Compound & Space group & System & Theory & Remark & Result \\
\hline
Sc$_{3}$Te$_{2}$S$_{2}$ & C2/m & - & the RPA on formation and cohesion (on r2SCAN's orbitals) & - & formation energy in the random phase approximation -1.75 eV atom⁻¹; cohesive energy in the random-phase approximation 4.85 eV atom⁻¹ \\
Hf$_{2}$GeSb$_{3}$ & P-4m2 & - & r2SCAN+rVV10 & - & bulk modulus 103 GPa \\
(010) InYTe$_{3}$ surface & Cmc2$_{1}$ & slab: large & the study of adsorption in HSE06+D4 (starting from r2SCAN+rVV10's structures) & - & ΔE$_{ads}$(CO) at the HSE06-D4 level -0.13 eV \\
HfBaN$_{2}$ & P4/nmm & - & r²SCAN & without LO-TO splitting & maximum zone-center phonon frequency (no LO-TO splitting) 717 cm^-1 \\